DFT results

| formula | case | theory | remark | ground-state intrinsic atomic orbital (IAO) charge on the silicon atom [e] |
|---|---|---|---|---|
| nitrided SiO2 on the (0001) and (000-1) faces of 4H-SiC | Si atom (bonded to 3 O at 1.61 to 1.66 Å and 1 Si at 2.48 Å; 1.3 Å from the defect's centre; 4.0 Å into the amorphous SiO2 from the interface at the C face (000-1) of 4H-SiC) at an O vacancy (charge 0; 4.3 Å into the amorphous SiO2 from the interface at the C face (000-1) of 4H-SiC) in a stack | HSE06 | one small model of the interface | 1.37 |